First-principles data

Crystal  Space group  Case  experiment  Method  Result
tetragonal BiOI  -  -  band gap 1.89 eV  G0W0 with spin-orbit coupling  computed band gap 2.35 eV
CdRb6Br8F32  P422  -  -  r²SCAN+rVV10  formation energy -1.67 eV per atom
sodium zinc phosphide (NaZnP)  P6_3/mmc  carriers: holes  -  a calculation of masses (PBEsol's bands fitted to HSE06's, with spin-orbit coupling)  assured complexity factor of the holes in HSE06 2; least vertical distance from the holes' band to the next, near its edge, in HSE06 0.00 eV
Ba3BO7P  P6_3mc  -  -  hybrid DFT (HSE06)  computed least direct gap 5.00 eV
tin oxide (SnO)  P2_1/c  -  SnO (P4/nmm): refractive index 2.78 (at 589 nm)  an independent-particle absorption spectrum (r²SCAN, shifted to HSE06's gap)  birefringence at 589 nm 0.194; refractive index at 589 nm 2.63; computed height of the onset of absorption above the band gap 0.48 eV
tantalum ruthenium rhodium boride (Ta2Ru3RhB4)  P1  -  -  DFT-PBE  volume 11.4 Å³ per atom
HBO2  Cc  -  -  hybrid DFT (HSE06)  computed band gap 9.08 eV
Na3H3O2  C2  -  -  DFT (r2SCAN)  formation energy -1.14 eV per atom
GaKI2Br2  Cc  -  -  r²SCAN+rVV10  density 3.74 g/cm³; energy above competing phases 10 meV/atom; cohesive energy 2.79 eV/atom
Re-Ga compound ReGa3  Cmmm  -  -  DFT-PBE  formation energy -0.08 eV per atom
ilmenite-type ZnSiO3  -  -  -  DFT (r2SCAN)  computed band gap 4.72 eV
C40 TaSi2  -  -  -  r²SCAN+rVV10  field gradient Vzz at Ta 6.86 10²¹ V/m²; asymmetry η of the gradient at Ta 0.86; frequency of ¹⁸¹Ta's highest NQR line 103.73 MHz; quadrupole coupling of ¹⁸¹Ta 525.50 MHz